Simulation summary

Q: What does PBEsol give for monoclinic ZnSiGeO5 in No. 15?
A: The elastic Debye temperature is 577.5 K.

Task: estimate the PET-OMAD-S (machine-learned potential) result for monoclinic AlAu2Ag in No. 8 (remark: without LO-TO splitting).
Answer: top optical phonon 213 cm⁻¹

Q: What does r2SCAN give for SrCaSe6 in P-4?
A: The density is 4.945 g/cm³, the mean distance to the nearest neighbour is 2.592 Å, the lattice constant a is 7.128 Å, the lattice constant c is 3.975 Å and the mean distance from the Se site to its first shell of neighbours is 2.389 Å.

Q: What does r2SCAN+D4 give for triclinic CuC2N2Se2 in No. 2 (remark: doubtful: it includes the strain energy of another functional's geometry)?
A: The energy of formation is 0.32 eV per atom.

Q: What does MACE-MPA-0 (machine-learned potential) give for rhombohedral Zn2Au2Pd in No. 166 (-1% biaxial strain in the (0001) plane)?
A: The volume is 15.9 Å³ per atom.

Task: estimate the MACE-MPA-0 (machine-learned potential) result for trigonal Hf3C2N in No. 164.
Answer: bulk modulus 273 GPa

Q: What does PET-OMat-S (machine-learned potential) give for tetragonal CdCa2Sr in No. 99 (remark: without LO-TO splitting)?
A: The top optical phonon is 146 cm⁻¹.

Task: estimate the PBEsol result for monoclinic In2CdCo6Sc3 in No. 12.
Answer: bulk modulus 145 GPa

Q: What does PET-MAD-S 1.6 (machine-learned potential) give for trigonal C2NbMo3 in No. 164?
A: The volume is 12.9 Å³ per atom.

Task: estimate the AM05 result for tetragonal In2ZnTi in No. 123.
Answer: density of states within about 0.2 eV of the Fermi level 0.340 states/eV per atom and mean Fermi velocity 5.797 10⁵ m/s

Task: estimate the DSH result for rhombohedral AcCsSeTe in No. 160.
Answer: computed band gap 3.37 eV

Task: estimate the WC result for Co2PdPt5 in I4/mmm (+2.4% uniaxial strain along [001]).
Answer: net moment 0.75 μB per atom